With an optimally tuned hybrid (PBE-based, with a spin-orbit correction), we obtain for Ba9Y2Si6O24 [R-3, rhombohedral] a theoretical band gap indirectness (E_dir − Eg) from the optimally tuned hybrid of 0.13 eV.